DFT results

compound, system, functional, remark, "Cl 2p3/2 core-level binding energy (CLBE, from the surface's pre-adsorption vacuum level, aligned to one measured peak) [eV]"
(001)-oriented monoclinic HfO2 after surface hydroxylation (7.6 × 10¹⁴ OH/cm² in bridging sites), "Cl atom (bonded to B; accepting an H bond from O; one of 2 alike) of intact adsorbed BCl3, at a coverage of 0.95/nm²", PBEsol ΔSCF on r²SCAN+rVV10 geometries, "its lab check passed, but had no case like this", 204.31